Computed values

According to PBE0@PBE, SnZr2SrBa2O9 (P3m1) (+2% biaxial strain in the (0001) plane, other dimensions held) has a calculated bandgap of 6.29 eV.

In the lab, CuO (monoclinic, C2/c) shows a formation enthalpy of -155 kJ/mol (298 K). According to PBEsol, CuO (P42/mmc) has a formation energy per atom of -0.65 eV per atom.